At the r2SCAN on HSE06 geometries level, Mg on Ga's site next to Zn on Ga's site in zinc-blende GaP in F-43m (charge -1, spin 1/2, about Cs symmetry, nucleus: P with 2 Ga at 2.32 Å, 1 Zn at 2.36 Å and 1 Mg at 2.52 Å, with the most spin) (remark: probably depends on the cell's size; the isotropic part lacks core polarization) shows a ³¹P Fermi contact hyperfine constant of 86.9 MHz and a ³¹P dipolar HFC A_dip (A∥ = A_iso + 2A_dip) of 87.3 MHz.